Compound & Case & Theory & Remark & Result \\
\hline
amorphous oxide with a metal composition of In:Ga:Zn = 2:1:1 & O atom (bonded to 4 In at 2.17 to 2.24 Å), non-defective cell, melt-quench realization 3 & LAK on r2SCAN geometries & such values missed their lab check; a learned potential made the glass & nuclear quadrupole coupling constant C_Q of ¹⁷O 2.31 MHz \\
amorphous Ga-Zn oxide (Ga:Zn = 2:1) & O atom (bonded to 2 Ga and 1 Zn at 1.89 to 2.03 Å), defect-free, quenched sample 1 & r²SCAN & such values missed their lab check; a learned potential made the glass & nuclear quadrupole coupling constant C_Q of ¹⁷O 3.79 MHz; quadrupole asymmetry parameter η 0.46 \\
Ta-for-Mo substitution in a freestanding 2H-phase MoTe₂ monolayer & - & HSE & a lower bound, as the guest's own compounds aren't counted; not checked against measurements & E_f (q = 0, Mo-rich, μ_Ta = μ(bcc Ta)) -0.24 eV; E_f (q = 0, Te-rich, μ_Ta = μ(bcc Ta)) -1.24 eV \\
polar orthorhombic Hf₀.₅Zr₀.₅O₂ (space group Pca2₁) & coherently strained (111) film, -2% biaxial, disorder represented by one Hf₁₆Zr₁₆O₆₄ quasirandom cell, single ferroelectric domain, 1-axis long, 3-axis parallel to the fluorite-referenced polarization & GGA-PBEsol & not checked against measurements & effective piezoelectric coefficient d33,f of a clamped film along the film normal -3.06 pm/V \\